## rhodium metal in Fm3̄m, cubic, substrate-free layer, 0.95 nm thick, parallel to the (100) plane, 5 monolayers, 300 K, transport along [001]
DFT (r2SCAN) results
remark: not checked against measurements
Sharvin conductance per width G_Sh/W at a Fermi-level offset of -0.2 eV: 24.3 G₀/nm
Sharvin conductance per width G_Sh/W at a Fermi-level offset of -0.1 eV: 23.3 G₀/nm
Sharvin conductance per width G_Sh/W at a Fermi-level offset of +0.1 eV: 24.3 G₀/nm
Sharvin conductance per width G_Sh/W at a Fermi-level offset of +0.2 eV: 24.1 G₀/nm

## NHN on the Hf/N-terminated (100) surface of HfN
r²SCAN+rVV10//rev-vdW-DF2 results
remark: the same calculation in rev-vdW-DF2 missed its lab check; the program warned about an electronic state
ΔE_f [NH₃(g)/H₂(g) reference]: 0.83 eV